Calculated properties

silicon-I, complex formed by the Cl interstitial and a substitutional As atom, spin magnetic moments of 1 and 0 μB in charge states +1 and 0, respectively, metastable in charge state 0 by HISS (remark: one charge is never the lowest (negative U); one vibration describes it poorly; such values missed their lab check) → Huang–Rhys factor S for relaxation in charge state +1 from the geometry of charge state 0 20, energy of the effective phonon mode at charge +1, 1D configuration coordinate for the +1/0 transition 17 meV, Huang–Rhys factor S for relaxation in charge state 0 from the geometry of charge state +1 15, energy of the effective phonon mode at charge 0, 1D configuration coordinate for the +1/0 transition 16 meV, emission linewidth at 0 K for electron capture by the +1 charge state 0.03 eV, emission linewidth at 0 K for hole capture by the 0 charge state 0.07 eV
beta-Si3N4 (P63/m), Si on N's site next to interstitial H, on the N site with 3 Si neighbours at a mean 1.74 Å, net spin 0 μB at charge 0 and 1 μB at charge -1 by DD-r²SCAN (remark: one charge is never the lowest (negative U); one vibration describes it poorly; such values missed their lab check) → Huang–Rhys factor S for relaxation in charge state 0 from the geometry of charge state -1 38, energy of the effective phonon mode at charge 0, 1D configuration coordinate for the 0/-1 transition 44 meV, Huang–Rhys factor S for relaxation in charge state -1 from the geometry of charge state 0 22, energy of the effective phonon mode at charge -1, 1D configuration coordinate for the 0/-1 transition 44 meV, emission linewidth at 0 K for hole capture by the -1 charge state 0.62 eV